Relaxed structures from a DFT study of interstitial N at the 30° Shockley partial in C (Fd-3m)

They can include metastable forms and reference structures, such as a clean host or a free molecule. Learned potentials proposed many of the starting structures, and made any amorphous part.

The defect in the perfect supercell (C576N, net moment 1 μB), relaxed in r2SCAN:
577
Lattice="13.0796 -12.3316 0 13.0796 12.3316 0 0 0 10.0687" pbc="T T T"
C 13.078 -10.793 0
C 14.532 -10.277 0
C 10.172 -8.736 0
C 14.531 -8.736 0
C 11.624 -8.223 0
C 15.984 -8.22 0
C 7.268 -6.677 0
C 11.623 -6.682 0
C 15.979 -6.679 0.001
C 8.72 -6.165 0
C 13.075 -6.168 0.001
C 17.428 -6.158 0.004
C 8.719 -4.624 0
C 13.069 -4.626 0.002
C 17.376 -4.612 0.025
C 5.817 -4.109 0
C 10.17 -4.112 0
C 14.516 -4.11 0.003
C 18.784 -4.085 0.028
C 5.815 -2.567 0
C 10.17 -2.571 0
C 14.519 -2.568 0.002
C 23.243 -2.596 0.003
C 18.837 -2.53 0.02
C 2.911 -2.053 0
C 7.267 -2.054 0
C 11.622 -2.058 0.001
C 15.967 -2.049 0.004
C 20.285 -1.962 0.028
C 2.909 -0.512 0
C 7.267 -0.513 0
C 11.625 -0.519 0.001
C 15.975 -0.508 0.002
C 20.313 -0.459 0.025
C 4.362 0.003 0
C 8.72 -0.002 0
C 13.078 -0.003 0.001
C 17.426 0.013 0.004
C 21.788 0.007 0.004
C 4.362 1.545 0
C 8.724 1.538 0.001
C 13.082 1.536 0.001
C 21.796 1.546 0.001
C 17.433 1.551 0.002
C 10.182 2.042 0.002
C 5.817 2.06 -0.001
C 14.534 2.054 0.001
C 18.886 2.069 0.003
C 23.25 2.055 0
C 10.191 3.573 0.005
C 14.54 3.594 0.001
C 18.892 3.605 0.002
C 11.643 4.095 0.003
C 15.991 4.112 0.001
C 20.346 4.114 0.001
C 11.655 5.633 0.005
C 7.289 5.671 0.003
C 15.995 5.653 0.001
C 8.791 6.081 0.044
C 13.102 6.157 0.003
C 17.446 6.169 0.001
C 8.915 7.569 0.042
C 13.109 7.7 0.005
C 17.447 7.71 0
C 10.277 8.182 0.044
C 14.551 8.219 0.002
C 14.54 9.762 0
C 13.078 12.328 -0.001
C 19.612 -4.623 1.234
C 21.09 -4.123 1.204
C 21.069 -2.563 1.234
C 12.351 -10.279 1.258
C 12.351 -8.737 1.259
C 16.714 -8.732 1.258
C 9.446 -8.221 1.259
C 13.804 -8.223 1.259
C 9.446 -6.68 1.259
C 13.801 -6.682 1.26
C 18.166 -6.675 1.256
C 6.543 -6.163 1.259
C 10.897 -6.167 1.259
C 15.252 -6.166 1.261
C 6.543 -4.622 1.259
C 10.895 -4.626 1.259
C 15.237 -4.623 1.268
C 7.994 -4.11 1.259
C 12.345 -4.113 1.26
C 16.675 -4.106 1.273
C 3.638 -2.567 1.259
C 7.993 -2.569 1.259
C 12.347 -2.572 1.26
C 16.688 -2.56 1.268
C 5.089 -2.053 1.259
C 9.445 -2.057 1.259
C 13.797 -2.056 1.261
C 22.523 -2.062 1.253
C 18.136 -2.035 1.271
C 0.728 -0.515 1.258
C 5.088 -0.511 1.258
C 9.446 -0.516 1.259
C 13.801 -0.515 1.26
C 18.149 -0.495 1.268
C 22.522 -0.516 1.256
C 2.181 0.001 1.258
C 6.541 0.002 1.258
C 10.9 -0.007 1.26
C 15.253 0.003 1.261
C 19.602 0.032 1.273
C 23.977 -0.004 1.257
C 2.18 1.542 1.258
C 6.542 1.543 1.258
C 10.905 1.53 1.261
C 15.258 1.543 1.26
C 23.977 1.538 1.258
C 19.61 1.56 1.268
C 12.359 2.047 1.26
C 3.635 2.058 1.258
C 7.996 2.054 1.258
C 16.71 2.061 1.261
C 21.069 2.06 1.261
C 8.002 3.594 1.26
C 12.365 3.586 1.262
C 16.715 3.601 1.26
C 21.073 3.6 1.26
C 5.089 4.115 1.257
C 9.469 4.078 1.275
C 13.817 4.105 1.26
C 18.168 4.117 1.26
C 9.485 5.596 1.285
C 13.823 5.647 1.262
C 18.171 5.656 1.259
C 10.935 6.142 1.272
C 6.545 6.171 1.253
C 15.272 6.165 1.26
C 10.966 7.691 1.285
C 15.274 7.707 1.261
C 12.393 8.212 1.275
C 16.722 8.223 1.26
C 12.36 9.757 1.26
C 13.811 10.276 1.258
C 13.079 -10.792 2.517
C 14.533 -10.277 2.517
C 10.172 -8.737 2.517
C 14.532 -8.735 2.517
C 11.625 -8.223 2.517
C 15.986 -8.22 2.517
C 7.268 -6.677 2.518
C 11.623 -6.682 2.518
C 15.984 -6.679 2.517
C 8.72 -6.166 2.517
C 13.075 -6.168 2.518
C 17.439 -6.163 2.517
C 8.719 -4.624 2.517
C 13.07 -4.626 2.52
C 17.433 -4.622 2.517
C 5.818 -4.108 2.517
C 10.169 -4.112 2.517
C 14.518 -4.111 2.522
C 18.895 -4.106 2.511
C 5.816 -2.567 2.517
C 10.17 -2.571 2.517
C 14.521 -2.569 2.521
C 18.885 -2.565 2.516
C 23.254 -2.576 2.516
C 2.911 -2.053 2.517
C 7.267 -2.054 2.517
C 11.622 -2.059 2.518
C 15.971 -2.051 2.522
C 20.342 -2.06 2.511
C 2.909 -0.512 2.517
C 7.267 -0.513 2.517
C 11.625 -0.52 2.518
C 15.977 -0.509 2.521
C 20.341 -0.51 2.517
C 24.705 -0.517 2.517
C 0 -0.002 2.517
C 4.362 0.002 2.517
C 8.72 -0.002 2.517
C 13.077 -0.004 2.518
C 17.429 0.01 2.522
C 21.796 -0.002 2.517
C 4.362 1.544 2.517
C 8.723 1.538 2.518
C 13.083 1.535 2.518
C 17.435 1.55 2.521
C 21.797 1.541 2.517
C 10.181 2.041 2.522
C 5.815 2.058 2.517
C 14.535 2.054 2.518
C 18.888 2.068 2.522
C 23.251 2.053 2.517
C 5.816 3.6 2.516
C 10.187 3.574 2.525
C 14.54 3.594 2.518
C 18.892 3.605 2.52
C 7.271 4.111 2.516
C 11.641 4.096 2.522
C 15.992 4.113 2.518
C 20.346 4.114 2.518
C 11.65 5.637 2.524
C 7.273 5.653 2.516
C 15.996 5.653 2.518
C 8.735 6.151 2.517
C 13.1 6.159 2.522
C 17.446 6.169 2.517
C 8.733 7.698 2.502
C 13.108 7.703 2.525
C 17.448 7.71 2.517
C 10.193 8.213 2.517
C 14.551 8.22 2.522
C 14.54 9.763 2.518
C 11.629 10.272 2.516
C 12.352 -10.279 3.776
C 12.352 -8.737 3.776
C 16.714 -8.733 3.776
C 9.446 -8.222 3.776
C 13.805 -8.222 3.776
C 9.446 -6.681 3.776
C 13.803 -6.681 3.776
C 18.168 -6.677 3.776
C 6.543 -6.163 3.776
C 10.897 -6.168 3.776
C 15.257 -6.166 3.776
C 6.543 -4.622 3.776
C 10.894 -4.626 3.776
C 15.252 -4.625 3.776
C 19.623 -4.623 3.776
C 7.994 -4.11 3.776
C 12.343 -4.113 3.776
C 16.709 -4.109 3.776
C 21.08 -4.115 3.776
C 3.639 -2.567 3.776
C 7.993 -2.569 3.776
C 12.346 -2.572 3.776
C 16.704 -2.566 3.776
C 21.072 -2.573 3.776
C 5.09 -2.053 3.776
C 9.444 -2.057 3.776
C 13.796 -2.056 3.776
C 18.16 -2.052 3.776
C 22.526 -2.061 3.776
C 0.728 -0.515 3.776
C 5.088 -0.511 3.776
C 9.446 -0.517 3.776
C 13.801 -0.515 3.776
C 18.16 -0.509 3.776
C 22.524 -0.518 3.776
C 2.181 0.001 3.776
C 6.541 0.002 3.776
C 10.901 -0.008 3.776
C 15.252 0.003 3.776
C 19.616 0.001 3.776
C 23.978 -0.004 3.776
C 2.181 1.542 3.776
C 6.542 1.543 3.776
C 10.905 1.527 3.776
C 15.258 1.543 3.776
C 19.617 1.547 3.776
C 23.978 1.539 3.776
C 12.359 2.046 3.776
C 3.635 2.057 3.776
C 7.996 2.054 3.776
C 16.71 2.062 3.776
C 21.071 2.056 3.776
C 7.998 3.595 3.776
C 12.366 3.585 3.776
C 16.715 3.601 3.776
C 21.073 3.598 3.776
C 5.089 4.113 3.776
C 9.457 4.098 3.776
C 13.817 4.105 3.776
C 18.167 4.118 3.776
C 9.459 5.643 3.776
C 13.824 5.646 3.776
C 18.171 5.657 3.776
C 6.545 6.168 3.776
C 10.915 6.156 3.776
C 15.273 6.165 3.776
C 10.913 7.7 3.776
C 15.277 7.708 3.776
C 12.37 8.217 3.776
C 16.724 8.223 3.776
C 12.358 9.759 3.776
C 13.811 10.276 3.776
C 13.079 -10.792 5.035
C 14.533 -10.277 5.035
C 10.172 -8.737 5.034
C 14.532 -8.735 5.035
C 11.625 -8.223 5.034
C 15.986 -8.22 5.035
C 7.268 -6.677 5.034
C 11.623 -6.682 5.034
C 15.984 -6.679 5.034
C 8.72 -6.166 5.034
C 13.075 -6.168 5.034
C 17.439 -6.163 5.035
C 8.719 -4.624 5.035
C 13.07 -4.626 5.032
C 17.433 -4.622 5.035
C 5.818 -4.108 5.035
C 10.169 -4.112 5.034
C 14.518 -4.111 5.03
C 18.895 -4.106 5.04
C 5.816 -2.567 5.035
C 10.17 -2.571 5.034
C 14.521 -2.569 5.031
C 18.885 -2.565 5.036
C 23.254 -2.576 5.036
C 2.911 -2.053 5.034
C 7.267 -2.054 5.035
C 11.622 -2.059 5.034
C 15.971 -2.051 5.03
C 20.342 -2.06 5.04
C 2.909 -0.512 5.035
C 7.267 -0.513 5.035
C 11.625 -0.52 5.034
C 15.977 -0.509 5.031
C 20.341 -0.51 5.035
C 24.705 -0.517 5.035
C 0 -0.002 5.035
C 4.362 0.002 5.035
C 8.72 -0.002 5.034
C 13.077 -0.004 5.034
C 17.429 0.01 5.03
C 21.796 -0.002 5.035
C 4.362 1.544 5.035
C 8.723 1.538 5.034
C 13.083 1.535 5.034
C 17.435 1.55 5.031
C 21.797 1.541 5.034
C 10.181 2.041 5.03
C 5.815 2.058 5.035
C 14.535 2.054 5.034
C 18.888 2.068 5.03
C 23.251 2.053 5.035
C 5.816 3.6 5.035
C 10.187 3.574 5.027
C 14.54 3.594 5.034
C 18.892 3.605 5.032
C 7.271 4.111 5.035
C 11.641 4.096 5.03
C 15.992 4.113 5.034
C 20.346 4.114 5.034
C 11.65 5.637 5.028
C 7.273 5.653 5.036
C 15.996 5.653 5.034
C 8.735 6.151 5.035
C 13.1 6.159 5.03
C 17.446 6.169 5.034
C 8.733 7.698 5.049
C 13.108 7.703 5.027
C 17.448 7.71 5.034
C 10.193 8.213 5.035
C 14.551 8.22 5.03
C 14.54 9.763 5.034
C 11.629 10.272 5.035
C 12.351 -10.279 6.293
C 12.351 -8.737 6.293
C 16.714 -8.732 6.294
C 9.446 -8.221 6.293
C 13.804 -8.223 6.293
C 9.446 -6.68 6.293
C 13.801 -6.682 6.292
C 18.166 -6.675 6.295
C 6.543 -6.163 6.293
C 10.897 -6.167 6.293
C 15.252 -6.166 6.29
C 6.543 -4.622 6.293
C 10.895 -4.626 6.292
C 15.237 -4.623 6.284
C 19.612 -4.623 6.318
C 7.994 -4.11 6.293
C 12.345 -4.113 6.292
C 16.675 -4.106 6.279
C 21.09 -4.123 6.347
C 3.638 -2.567 6.293
C 7.993 -2.569 6.293
C 12.347 -2.572 6.292
C 16.688 -2.56 6.284
C 21.069 -2.563 6.318
C 5.089 -2.053 6.293
C 9.445 -2.057 6.293
C 13.797 -2.056 6.291
C 22.523 -2.062 6.298
C 18.136 -2.035 6.281
C 0.728 -0.515 6.293
C 5.088 -0.511 6.293
C 9.446 -0.516 6.293
C 13.801 -0.515 6.292
C 18.149 -0.495 6.284
C 22.522 -0.516 6.295
C 2.181 0.001 6.293
C 6.541 0.002 6.293
C 10.9 -0.007 6.292
C 15.253 0.003 6.291
C 19.602 0.032 6.279
C 23.977 -0.004 6.295
C 2.18 1.542 6.293
C 6.542 1.543 6.293
C 10.905 1.53 6.291
C 15.258 1.543 6.292
C 23.977 1.538 6.294
C 19.61 1.56 6.283
C 12.359 2.047 6.291
C 3.635 2.058 6.293
C 7.996 2.054 6.293
C 16.71 2.061 6.291
C 21.069 2.06 6.29
C 8.002 3.594 6.292
C 12.365 3.586 6.29
C 16.715 3.601 6.292
C 21.073 3.6 6.292
C 5.089 4.115 6.295
C 9.469 4.078 6.277
C 13.817 4.105 6.291
C 18.168 4.117 6.292
C 9.485 5.596 6.267
C 13.823 5.647 6.29
C 18.171 5.656 6.292
C 10.935 6.142 6.279
C 6.545 6.171 6.298
C 15.272 6.165 6.292
C 10.966 7.691 6.267
C 15.274 7.707 6.291
C 12.393 8.212 6.277
C 16.722 8.223 6.292
C 12.36 9.757 6.292
C 13.811 10.276 6.293
C 17.427 -6.158 7.547
C 17.376 -4.612 7.527
C 14.516 -4.11 7.549
C 18.784 -4.085 7.524
C 14.519 -2.568 7.55
C 23.243 -2.596 7.549
C 18.836 -2.53 7.532
C 15.967 -2.049 7.548
C 20.285 -1.962 7.524
C 15.975 -0.508 7.55
C 20.313 -0.459 7.527
C 17.426 0.013 7.548
C 21.788 0.007 7.547
C 17.433 1.551 7.55
C 10.182 2.042 7.549
C 18.886 2.069 7.549
C 10.191 3.573 7.547
C 11.643 4.095 7.548
C 11.655 5.633 7.546
C 7.289 5.671 7.549
C 8.791 6.081 7.507
C 13.102 6.157 7.548
C 8.915 7.569 7.51
C 13.109 7.7 7.547
C 10.277 8.182 7.507
C 14.551 8.219 7.549
C 13.078 -10.793 7.552
C 14.532 -10.277 7.552
C 10.172 -8.736 7.552
C 14.531 -8.736 7.552
C 11.624 -8.223 7.552
C 15.984 -8.22 7.552
C 7.268 -6.677 7.551
C 11.623 -6.682 7.551
C 15.979 -6.679 7.551
C 8.72 -6.165 7.551
C 13.075 -6.168 7.551
C 8.719 -4.624 7.552
C 13.069 -4.626 7.55
C 5.817 -4.109 7.552
C 10.17 -4.112 7.551
C 5.815 -2.567 7.552
C 10.17 -2.571 7.551
C 2.911 -2.053 7.552
C 7.267 -2.054 7.552
C 11.622 -2.058 7.551
C 2.909 -0.512 7.552
C 7.267 -0.513 7.552
C 11.625 -0.519 7.551
C 24.701 -0.521 7.553
C 4.362 0.003 7.552
C 8.72 -0.002 7.552
C 13.078 -0.003 7.551
C 4.362 1.545 7.552
C 8.724 1.538 7.551
C 13.082 1.536 7.551
C 21.796 1.546 7.551
C 5.817 2.06 7.553
C 14.534 2.054 7.551
C 23.25 2.055 7.551
C 5.819 3.604 7.553
C 14.54 3.594 7.551
C 18.892 3.605 7.55
C 7.275 4.119 7.555
C 15.991 4.112 7.551
C 20.346 4.114 7.551
C 15.995 5.653 7.551
C 17.446 6.169 7.551
C 17.447 7.71 7.551
C 14.54 9.762 7.551
C 11.623 10.266 7.555
C 13.078 12.328 7.553
C 12.35 -10.28 8.81
C 12.35 -8.738 8.81
C 16.714 -8.729 8.81
C 9.445 -8.221 8.81
C 13.803 -8.223 8.81
C 9.446 -6.68 8.81
C 13.801 -6.681 8.81
C 18.168 -6.663 8.81
C 6.543 -6.163 8.81
C 10.897 -6.167 8.81
C 15.251 -6.165 8.81
C 19.628 -6.113 8.81
C 6.543 -4.622 8.81
C 10.896 -4.626 8.81
C 15.236 -4.621 8.81
C 19.399 -4.548 8.81
C 7.994 -4.11 8.81
C 12.345 -4.112 8.81
C 16.673 -4.102 8.81
C 20.572 -3.757 8.81
C 3.638 -2.567 8.81
C 7.993 -2.569 8.81
C 12.347 -2.571 8.81
C 16.685 -2.558 8.81
C 20.926 -2.387 8.81
C 5.089 -2.053 8.81
C 9.445 -2.057 8.81
C 13.797 -2.055 8.81
C 22.479 -2.082 8.81
C 18.129 -2.03 8.81
C 0.728 -0.516 8.81
C 5.089 -0.511 8.81
C 9.447 -0.516 8.81
C 13.801 -0.515 8.81
C 18.145 -0.493 8.81
C 22.511 -0.522 8.81
C 2.181 0.001 8.81
C 6.541 0.002 8.81
C 10.901 -0.006 8.81
C 15.252 0.003 8.81
C 19.597 0.033 8.81
C 23.97 -0.008 8.81
C 2.181 1.543 8.81
C 6.543 1.544 8.81
C 10.905 1.531 8.81
C 15.258 1.543 8.81
C 23.974 1.537 8.81
C 19.608 1.56 8.81
C 12.359 2.047 8.81
C 3.635 2.059 8.81
C 7.997 2.054 8.81
C 16.71 2.062 8.81
C 21.069 2.061 8.81
C 8.004 3.595 8.81
C 12.365 3.586 8.81
C 16.715 3.601 8.81
C 21.072 3.6 8.81
C 5.09 4.122 8.81
C 9.472 4.079 8.81
C 13.817 4.105 8.81
C 18.167 4.116 8.81
C 9.495 5.595 8.81
C 13.823 5.646 8.81
C 18.17 5.656 8.81
C 10.941 6.138 8.81
C 15.272 6.165 8.81
C 10.971 7.682 8.81
C 15.274 7.707 8.81
N 8.529 7.842 8.81
C 12.393 8.209 8.81
C 16.722 8.223 8.81
C 12.359 9.754 8.81
C 13.811 10.275 8.81
C 24.701 -0.521 10.067
C 5.819 3.604 10.067
C 7.275 4.119 10.065
C 11.623 10.266 10.065
